PBEsol (partly with r²SCAN force constants) + T-matrix and Boltzmann transport run on zinc-blende SiC, Pt_C, uncharged (remark: the same calculation in r2SCAN missed its lab check; from a small supercell, whose images affect the defect strongly) finished: critical defect concentration for a 10% drop in κ_L at 300 K = 1.8e+18 cm⁻³, critical defect concentration for a 50% drop in κ_L at 300 K = 3e+19 cm⁻³
PBEsol (partly with r²SCAN force constants) + T-matrix and Boltzmann transport run on β-Ga₂O₃ (C2/m), O vacancy, orientation-averaged, oxygen site of coordination number 4, charge state +2, phonon scattering by carriers ignored (remark: the same calculation in r2SCAN missed its lab check on dopants that give free carriers; the defect's scattering is probably a little low; a lower structure may have been missed; this charge state may not be the stable one) finished: critical defect concentration for a 10% drop in κ_L at 300 K = 4.6e+19 cm⁻³, critical defect concentration for a 50% drop in κ_L at 300 K = 7.5e+20 cm⁻³
HSE06 (partly with r²SCAN force constants) + T-matrix and Boltzmann transport run on cubic BAs, Nᵢ, q = +1, without phonon-carrier scattering (remark: the same calculation in r2SCAN missed its lab check on dopants that give free carriers; from a small supercell, whose images affect the defect strongly; rough, as an atom is too loosely held to be harmonic) finished: critical defect concentration for a 10% drop in κ_L at 300 K = 4.7e+17 cm⁻³, critical defect concentration for a 50% drop in κ_L at 300 K = 4.8e+18 cm⁻³
HSE06 (partly with r²SCAN force constants) + T-matrix and Boltzmann transport run on c-In₂O₃, P_O, charge state +5, P relaxed off-center, resembling an interstitial–vacancy pair, free-carrier scattering neglected (remark: the same calculation in r2SCAN missed its lab check on dopants that give free carriers; the defect's scattering is probably a little low; may not be converged in the phonon mesh; rough, as an atom is too loosely held to be harmonic) finished: critical defect concentration for a 10% drop in κ_L at 300 K = 3.6e+18 cm⁻³, critical defect concentration for a 50% drop in κ_L at 300 K = 7.1e+19 cm⁻³
PBEsol (partly with r²SCAN force constants) + T-matrix and Boltzmann transport run on diamond (C), Au_C, charge state -1, 2 unpaired electrons, free-carrier scattering neglected (remark: the same calculation in r2SCAN missed its lab check on dopants that give free carriers; leaves out scattering by the defect's spin or reorientation; rough, as its spin state depends on the k-points) finished: critical defect concentration for a 10% drop in κ_L at 300 K = 3.7e+17 cm⁻³, critical defect concentration for a 50% drop in κ_L at 300 K = 8.9e+18 cm⁻³
r²SCAN + T-matrix and Boltzmann transport run on wurtzite BeO (P63mc), Mg on Be's site, charge -2, no free-carrier scattering, averaged over directions (remark: this method missed its lab check on dopants that give free carriers; the defect's scattering is probably a little low) finished: critical defect concentration for a 10% drop in κ_L at 300 K = 2.5e+18 cm⁻³, critical defect concentration for a 50% drop in κ_L at 300 K = 2.8e+19 cm⁻³
r²SCAN + T-matrix and Boltzmann transport run on rhombohedral ZnInGaO₄ (R3m), Na_Zn, ordered host, defect charge -1, carrier scattering of phonons omitted, direction-averaged (remark: this method missed its lab check on dopants that give free carriers; the defect's scattering is probably a little low; the change in the bonds probably reaches beyond the atoms calculated; the real, disordered material conducts heat much less well) finished: critical defect concentration for a 10% drop in κ_L at 300 K = 1.4e+20 cm⁻³
HSE06 (partly with r²SCAN force constants) + T-matrix and Boltzmann transport run on zinc-blende InP, Hᵢ, q = +1, without phonon-carrier scattering (remark: the same calculation in r2SCAN missed its lab check on dopants that give free carriers; the defect's scattering is probably a little low; rough, as an atom is too loosely held to be harmonic) finished: critical defect concentration for a 10% drop in κ_L at 300 K = 1e+18 cm⁻³, critical defect concentration for a 50% drop in κ_L at 300 K = 2.6e+19 cm⁻³
HSE06 (partly with r²SCAN force constants) + T-matrix and Boltzmann transport run on AlSb (F-43m), Mg on Al's site, charge -1, no free-carrier scattering (remark: the same calculation in r2SCAN missed its lab check on dopants that give free carriers; the defect's scattering is probably a little low) finished: critical defect concentration for a 10% drop in κ_L at 300 K = 8.8e+18 cm⁻³, critical defect concentration for a 50% drop in κ_L at 300 K = 1.3e+20 cm⁻³
r²SCAN + T-matrix and Boltzmann transport run on ZB GaAs, Na_Ga, q = -2, without phonon-carrier scattering (remark: this method missed its lab check on dopants that give free carriers; the defect's scattering is probably a little low) finished: critical defect concentration for a 10% drop in κ_L at 300 K = 3.4e+18 cm⁻³, critical defect concentration for a 50% drop in κ_L at 300 K = 7.7e+19 cm⁻³
PBEsol (partly with r²SCAN force constants) + T-matrix and Boltzmann transport run on alpha-Al₂O₃ (R-3c), Nb_Al, charge state +2, free-carrier scattering neglected, directionally averaged (remark: the same calculation in r2SCAN missed its lab check on dopants that give free carriers; the defect's scattering is probably a little low; may not be converged in the phonon mesh) finished: critical defect concentration for a 10% drop in κ_L at 300 K = 2.1e+19 cm⁻³, critical defect concentration for a 50% drop in κ_L at 300 K = 3.7e+20 cm⁻³
r²SCAN + T-matrix and Boltzmann transport run on zinc-blende InAs, Sc_In, uncharged (remark: this method missed its lab check; the host's gap nearly or wholly closes in this functional) finished: critical defect concentration for a 10% drop in κ_L at 300 K = 1.4e+19 cm⁻³, critical defect concentration for a 50% drop in κ_L at 300 K = 2.2e+20 cm⁻³
PBEsol (partly with r²SCAN force constants) + T-matrix and Boltzmann transport run on β-Si₃N₄ (P6₃/m), Zn_Si, charge state -2, free-carrier scattering neglected, directionally averaged (remark: the same calculation in r2SCAN missed its lab check on dopants that give free carriers; the defect's scattering is probably a little low; may not be converged in the phonon mesh; this method makes the pure crystal's conductivity far too high; a defect's relative effect may be much too large) finished: critical defect concentration for a 10% drop in κ_L at 300 K = 3.5e+18 cm⁻³, critical defect concentration for a 50% drop in κ_L at 300 K = 5.4e+19 cm⁻³
HSE06 (partly with r²SCAN force constants) + T-matrix and Boltzmann transport run on wurtzite AlN, Znᵢ, charge state +2, free-carrier scattering neglected, directionally averaged (remark: the same calculation in r2SCAN missed its lab check on dopants that give free carriers; the defect's scattering is probably a little low) finished: critical defect concentration for a 10% drop in κ_L at 300 K = 2.9e+18 cm⁻³, critical defect concentration for a 50% drop in κ_L at 300 K = 4.4e+19 cm⁻³
r²SCAN + T-matrix and Boltzmann transport run on zinc-blende Ge₀.₅Si₀.₅, S_Ge, ordered cell, defect charge +1, 1 unpaired spin, no phonon scattering by free carriers (remark: this method missed its lab check on dopants that give free carriers; leaves out scattering by the defect's spin or reorientation; rough, as its electronic state depends on the k-points; the real, disordered material conducts heat much less well; its structure depends on the supercell's size) finished: critical defect concentration for a 10% drop in κ_L at 300 K = 3.8e+18 cm⁻³, critical defect concentration for a 50% drop in κ_L at 300 K = 5e+19 cm⁻³
PBEsol (partly with r²SCAN force constants) + T-matrix and Boltzmann transport run on zinc-blende GaSb, Zn_Ga, q = -1, without phonon-carrier scattering (remark: the same calculation in r2SCAN missed its lab check on dopants that give free carriers; the defect's scattering is probably a little low; the host's gap nearly or wholly closes in this functional) finished: critical defect concentration for a 10% drop in κ_L at 300 K = 1.1e+20 cm⁻³
PBEsol (partly with r²SCAN force constants) + T-matrix and Boltzmann transport run on Ge-I, Cr_Ge, charge state -1, 3 unpaired electrons, free-carrier scattering neglected (remark: the same calculation in r2SCAN missed its lab check on dopants that give free carriers; leaves out scattering by the defect's spin or reorientation; from a small supercell, whose images affect the defect strongly; the host's gap nearly or wholly closes in this functional) finished: critical defect concentration for a 10% drop in κ_L at 300 K = 1.5e+18 cm⁻³, critical defect concentration for a 50% drop in κ_L at 300 K = 4.8e+19 cm⁻³
PBEsol (partly with r²SCAN force constants) + T-matrix and Boltzmann transport run on cubic MgO (Fm-3m), Cd_Mg, uncharged (remark: the same calculation in r2SCAN missed its lab check) finished: critical defect concentration for a 10% drop in κ_L at 300 K = 2.7e+19 cm⁻³, critical defect concentration for a 50% drop in κ_L at 300 K = 4.6e+20 cm⁻³
HSE06 (partly with r²SCAN force constants) + T-matrix and Boltzmann transport run on zinc-blende AlP (F-43m), Si_P, q = -1, without phonon-carrier scattering (remark: the same calculation in r2SCAN missed its lab check on dopants that give free carriers; the defect's scattering is probably a little low; the change in the bonds probably reaches beyond the atoms calculated) finished: critical defect concentration for a 10% drop in κ_L at 300 K = 6.3e+19 cm⁻³
PBEsol (partly with r²SCAN force constants) + T-matrix and Boltzmann transport run on c-Si, Feᵢ, neutral defect with 2 unpaired electrons (remark: the same calculation in r2SCAN missed its lab check; leaves out scattering by the defect's spin or reorientation; from a small supercell, whose images affect the defect strongly) finished: critical defect concentration for a 10% drop in κ_L at 300 K = 9.1e+18 cm⁻³, critical defect concentration for a 50% drop in κ_L at 300 K = 1.8e+20 cm⁻³
PBEsol (partly with r²SCAN force constants) + T-matrix and Boltzmann transport run on monoclinic HfO₂, Fe_Hf, q = -1, S = 5/2, without phonon–carrier scattering, orientational average (remark: the same calculation in r2SCAN missed its lab check on dopants that give free carriers; the defect's scattering is probably a little low; leaves out scattering by the defect's spin or reorientation; the host's anharmonic force constants fit less well than usual) finished: critical defect concentration for a 10% drop in κ_L at 300 K = 8.8e+19 cm⁻³
HSE06 (partly with r²SCAN force constants) + T-matrix and Boltzmann transport run on wurtzite GaN (P63mc), Ni on Ga's site, neutral, 3 unpaired electrons, averaged over directions (remark: the same calculation in r2SCAN missed its lab check; leaves out scattering by the defect's spin or reorientation) finished: critical defect concentration for a 10% drop in κ_L at 300 K = 1.6e+20 cm⁻³